Computed values

[r²SCAN] tetragonal In1 Li1 Mg2 (No. 123): density = 3.36 g cm⁻³, E_hull (compound itself excluded from the hull) = 24 meV/atom, cohesive energy Ec = 2.03 eV per atom, electronic density of states at the Fermi level N(EF) = 0.34 per eV per atom
[r²SCAN] tetragonal Br6 Ra2 Sr1 (No. 139): high-frequency dielectric constant ε∞ = 3.07